Cu2O(100) with 5.6 bridging OH per nm² (a model of copper's native oxide) versus methylated amorphous SiO2 (a model of SiOCH), with 2.8 Si-CH3 and 1.4 OH per nm², initial uptake of bis(ethylcyclopentadienyl)ruthenium after the inhibitor butylphosphonic acid (100 Pa; a layer with a one-molecule gap in each cell wherever it stays, which leaves SiOCH with none), precursor at 10 Pa / transition-state theory on optB88-vdW//r²SCAN+rVV10 (no better than guessing on published processes) (remark: r2SCAN+rVV10 missed its lab check on sticking probabilities; first steps on ideal surfaces, not a film's selectivity; one patch of a glass that a learned potential made; the slab may have a lower form; this approach missed its lab check on selectivity; uptake on SiOCH may be too high; uptake on oxidised Cu is rough) / log10 of the uptake rate on oxidised Cu over that on SiOCH (250 °C): -13.9 / log10 of the uptake rate on oxidised Cu over that on SiOCH (350 °C): -12.4